the •Ge≡O3 defect near the GeO$_{2}$/Ge(001) interface (3.7 Å into the amorphous GeO2 from interface 2, total charge 0, reaction: Ge• + HCl → Ge-Cl + H) was studied in HSE06 hybrid DFT (remark: one path at one site in one model; the released atom ends up bonded, not free; an end point may not be fully relaxed; more than one step, with one saddle converged; the path dips below its start; not checked against measurements), where its E$_{TS}$ − E$_{IS}$ equals 1.38 eV.
Within r2SCAN+rVV10, AlN(0001) (initially 0.75 ML NH$_{2}$ + 0.25 ML NH$_{3}$ filling the Al top sites) with 9.0 F atoms per nm² in place of NH$_{2}$ (1.00 nm² cell) (remark: the polar slab has an unscreened field) is found to have a highest occupied state of the slab's upper half relative to the vacuum level of -7.69 eV.
gaseous SiH2Me⁻ (singlet, anion of: dihydrido(methyl)silicon) was studied in ωB97X-D3(BJ), where its Hirshfeld partial charge on silicon equals -0.37 e, its charge from Hirshfeld population analysis on each terminal H bound to the central Si equals -0.17 e and its Hirshfeld charge of the methyl ligand equals -0.30 e.
Within a collision-limit estimate on r2SCAN-D4//PBE0-D3(BJ), the gas-phase reaction TiF4(SMe2) → TiF4 + Me2S (remark: not checked against measurements) is found to have a log10 of an upper bound on the high-pressure rate constant in s⁻¹ at 200 °C of 11.4 and a log10 of an upper bound on the high-pressure rate constant in s⁻¹ at 300 °C of 12.4.
gaseous Ni(NMe2)2 (name: bis(dimethylamido)nickel) was studied in PBE0-D3(BJ)//ωB97X-D3(BJ) (remark: not checked against measurements), where its anion VDE equals 1.25 eV.
a system of two uncharged Ba atoms in free space (lowest electronic state found) was studied in scalar-relativistic r2SCAN, where its energy of the highest occupied orbital at an internuclear distance of 0.35 Å equals -2.81 eV, its energy of the highest occupied orbital at an internuclear distance of 0.4 Å equals -2.50 eV, its energy of the highest occupied orbital at an internuclear distance of 0.45 Å equals -2.43 eV, its energy of the highest occupied orbital at an internuclear distance of 0.5 Å equals -8.99 eV, its energy of the highest occupied orbital at an internuclear distance of 0.6 Å equals -6.62 eV and its energy of the highest occupied orbital at an internuclear distance of 0.7 Å equals -4.50 eV.
Within RPBE + Boltzmann transport, antifluorite Rh$_{2}$As (remark: the same calculation in r2SCAN missed its lab check) is found to have an EMFP at 295 K (ρλ product / phonon-limited resistivity) of 21.2 nm and a current-weighted average mean free path of electrons at 295 K of 21.5 nm.
Within r2SCAN+rVV10, wz-AlN with a cation-site Gd concentration of 33.3% ((0001) film at -2% biaxial strain, one quasi-random Al32Gd16N48 cell) is found to have a mean Born effective charge of aluminum at right angles to the c axis of 2.63 e, a mean BEC of Al along c of 2.74 e, a mean Born effective charge of gadolinium at right angles to the c axis of 3.26 e, a mean BEC of Gd along c of 3.34 e, a mean Born effective charge of nitrogen at right angles to the c axis of -2.84 e and a mean BEC of N along c of -2.94 e.
a free-standing (001) film of 2 cation layers cut from polar orthorhombic (Pca21) HfO2 (polar axis c, with 1 × (OH⁻ added on the positive face and H⁺ added on the negative face) per 26 Å² cell) was studied in one-shot HSE06 on r2SCAN+rVV10 orbitals and geometries (remark: not checked against measurements), where its surface energy (mean of both faces, relative to the crystal and free H2O at 0 K) equals 1.1 J m⁻², its E − E$_{ref}$ (ref.: bulk monoclinic P21/c with isolated H$_{2}$O at 0 K) equals 1010.3 meV per cation and its energy of the parent bulk crystal relative to the bulk monoclinic (P21/c) phase equals 71.9 meV per cation.
Within HISS, an N vacancy near the interface of pseudomorphic Al0.25Ga0.75N on GaN(0001) (6.0 Å into the Al0.25Ga0.75N from interface 1, the Ga face, (0001), of GaN against Al0.25Ga0.75N, at a site bonded to 1 Al + 3 Ga) (remark: one site in one model; shallow levels aren't counted) is found to have a preferred charge state in the p-type limit (Fermi level at the GaN VBM) of 3 e and a stable charge state at the CBM of GaN of -1 e.
a free-standing (001) film of 5 cation layers cut from non-polar orthorhombic (Pbcn) ZrO2 (indexed on a 5.0 × 5.6 × 5.2 Å cell, bare) was studied in HSE06 on r2SCAN+rVV10 geometries (remark: this method missed its lab check; the Pbcn crystal isn't quite a minimum; the k-mesh can miss a band edge), where its ionisation energy from the bulk band edge (face with the higher vacuum level) equals 8.86 eV and its ionisation energy I from bulk E$_{v}$ at the face with lower E$_{vac}$ equals 7.62 eV.
Within r2SCAN meta-GGA, an In atom (neighbours O at 2.06, 2.12, 2.14, 2.14 and 2.19 Å; nearest metal Zn at 3.13 Å; 2.67 Å from the defect) at an O vacancy (charge +2; the missing O was bonded to 2 In, 1 Ga and 1 Zn; nearest metals In at 2.0 Å, Zn at 2.2 Å, Ga at 2.3 Å, In at 2.7 Å and Zn at 3.3 Å) in amorphous indium gallium zinc oxide with an atomic ratio of In:Ga:Zn = 1:3:6 (remark: such values missed their lab check, which had only other elements; a learned potential made the glass; includes a lasting rearrangement of the glass; the sign means little, as η is near 1) is found to have a ¹¹⁵In C_Q of -246 MHz and an asymmetry parameter of the nuclear quadrupole interaction of 0.93.